DFT results

compound & symmetry & theory & result \\
\hline
FeCo$_{4}$Ni$_{2}$ & R3m & GGA-PBEsol & average volume per atom 10.5 A^3/atom \\
Li$_{2}$RaGeTe$_{3}$Se & Cm & GGA-PBEsol & directional harmonic mean hole mass ⟨1/m$_{h}$*⟩⁻¹ 0.574 m_0; excess enthalpy over a mechanical mixture of I-42m Li$_{2}$RaGeSe$_{4}$ and I-42m Li$_{2}$RaGeTe$_{4}$ 8.692 meV atom⁻¹ \\